amorphous Al₂O₃ surface with an OH density of 7.2 nm⁻², reaction MoF6 → MoF5* + F* at a full inhibitor layer of butylphosphonic acid (bound by BuPO3H2 + OH* → PC4H10O3* + H2O; 5.4 per nm²), 1.11 nm² supercell, gas pressure 10 Pa | transition-state theory on r²SCAN+rVV10 (remark: not checked against measurements; from a constrained structure, not a true saddle; one patch of a glass that a learned potential made; the final products' energy is unknown; the reference layer relaxed to a lower form; the slab has a lower form; with estimated vibrations) | log10(r_net / s⁻¹) per site at 250 °C, competing reactions neglected: -50.6 | log10(r_net / s⁻¹) per site at 400 °C, competing reactions neglected: -39.6 | log10(r_net / s⁻¹) per site at 550 °C, competing reactions neglected: -32.5